formula  symmetry  method  ΔE_f [eV/atom]
Tl₂NbBr₄F₂  I4/mmm  r2SCAN+rVV10  -1.65
RbAg₂SbCl₆  R3  r2SCAN+rVV10  -1.14
Ba₂Bi  Pnma  r2SCAN+rVV10  -1.00
Rb₃Tm(BO₃)₂  P3̄m1  r2SCAN  -2.68
Nb₆Cu₇  R3̄m  r2SCAN  0.02
V₃Rh₂Pd₃  Immm  r2SCAN  -0.29
Ti6PtGa5  Immm  r2SCAN  -0.61
Sc₃ZrAs₄  Cmmm  r2SCAN  -1.54